First-principles data

- SrV3O7 (Pmmn), Mn substituting for V (10-fold site), 1 in 12: DFT-HSE06 theoretical largest energy gap near the Fermi level 3.084 eV, theoretical highest occupied to lowest unoccupied eigenvalue gap 3.084 eV, total spin magnetic moment of the cell 14 μB, max. atomic spin moment ms 2.409 μB
- stannite Ag2CdSnSe4, Cl_Se, 1 in every 20 substituted: DFT-HSE06 theoretical largest energy gap near the Fermi level 0.708 eV, theoretical highest occupied to lowest unoccupied eigenvalue gap 0.000 eV
- La4Sn3PbO4 (I4mm): SevenNet-0 (machine-learned potential) mean atomic volume 24.0 Å^3/atom
- (11-20) LaNiO3 surface (R-3c), 8.1 Å thick film: DFT-HSE06 max. atomic spin moment ms 1.086 μB
- Mg2Cd2S3Se (Cm), neutral v_Mg (next to 3 S and 1 Se), 32-site supercell, all Δμ = 0 relative to the elemental phases: DFT-PBEsol formation energy E_f 5.42 eV
- α-cristobalite germania (P4_12_12), Cd_Ge, doped with 6.25% cadmium: DFT-r2SCAN total spin magnetic moment of the cell 2 μB, max. atomic spin moment ms 0.356 μB
- La4SnSe3 (I4/mmm): PET-MAD-S 1.6 (machine-learned potential) bulk modulus B0 62 GPa
- SrTi2Nb2O6 (Cmmm), N_O (3-fold site), 1 in every 18 substituted: DFT-HSE06 theoretical highest occupied to lowest unoccupied eigenvalue gap 0.000 eV